Within r²SCAN, Ca4GeS5 (No. 79) is found to have an average electron effective mass of 0.47 m_0.
Within r2SCAN+rVV10, C4H5O2N3 (No. 4) is found to have a H–N nearest-neighbor distance of 1.01 Å, a C–H nearest-neighbor distance of 1.08 Å, a C–O nearest-neighbor distance of 1.26 Å, a C–N nearest-neighbor distance of 1.32 Å and a shortest C–C bond length of 1.39 Å.
Within r²SCAN, La3SnGe (Fmmm) is found to have an electric field gradient V_zz at Sn of 10.6 ×10²¹ V/m², an EFG asymmetry parameter η at the Sn site of 0.62, an electric field gradient V_zz at Ge of 5.74 ×10²¹ V/m², an EFG asymmetry parameter η at the Ge site of 0.52, an unsigned quadrupole coupling constant (QCC) of Ge of 27.2 MHz and a highest NQR transition frequency for Ge of 4.44 MHz.
Ti6GeSi2 (P-62m) was studied in r²SCAN, where its incompressibility equals 145 GPa.
C6H8CdN6O6 (No. 14) was studied in r2SCAN+rVV10 shifted to the HSE06 gap, where its optical absorption edge at 1 μm⁻¹ (direct transitions only) equals 5.86 eV, its calculated excess of the optical onset over the energy gap equals 0.09 eV, its optical absorption edge at 10 μm⁻¹ (direct transitions only) equals 6.04 eV, its direct absorption coefficient at 589 nm equals 0.00 per μm and its theoretical maximum power conversion efficiency of a 0.5 μm thick solar cell from direct absorption equals 0.0 %.
NiRh4Cu (No. 123) was studied in r²SCAN, where its average QTAIM charge of Ni equals 0.18 e, its average QTAIM charge of Rh equals -0.09 e and its average QTAIM charge of Cu equals 0.18 e.
Within r²SCAN, CoRuRh2 (No. 47) is found to have a ρλ figure of merit along the worst transport axis of 11.2 ×10⁻¹⁶ Ω m².
Within r²SCAN, Fe8Co2Ga (No. 12) is found to have a N(E_F) of 0.45 per eV per atom.